Simulation summary

compound	functional	remark	result
Fm-3m Pd(111) on Cmc21 Zn2PN3(100)	r²SCAN+rVV10 with HSE06 band edges	this method failed a lab check: a barrier's change between two metals on one substrate	electron Schottky barrier 2.49 eV; hole Schottky barrier 1.72 eV
cubic InSb(110)/rhombohedral KNdTe₂(10-14) stack	r²SCAN+rVV10 with HSE06 band edges	4f levels left out	hole barrier from InSb into KNdTe₂ 0.697 eV; electron barrier from KNdTe₂ into InSb -0.675 eV
cubic ZrO₂(111)/tetragonal MgF₂(100) stack	r²SCAN+rVV10 with HSE06 band edges	-	hole barrier from ZrO₂ into MgF₂ 3.13 eV; electron barrier from MgF₂ into ZrO₂ -1.50 eV
1L-BiTeI/1L-antimonene	r²SCAN+rVV10	unreliable, as it has next to no gap	binding energy between the layers 11.0 meV/Å²; vertical distance between the layers 3.73 angstrom; interface dipole barrier 0.0183 eV